Computed values

amorphous HfO2 with 6.7 OH per nm², full inhibitor layer of butylsilane (bound by SiH3(nBu) + H* → SiC4H11* + H2), 1.19 nm² cell, 4.2 molecules per nm² by optB88-vdW//r2SCAN+rVV10 (remark: r2SCAN+rVV10 missed its lab check on layers' densities and losses; one patch of a glass that a learned potential made; this layer may not form) => mean energy of reaction per molecule -1.46 eV